We ran AM05 on Cd3Hg2STe4 (space group R3m) (remark: doubtful: it includes the strain energy of another functional's geometry) and found that its ΔH_f is -0.3 eV per atom.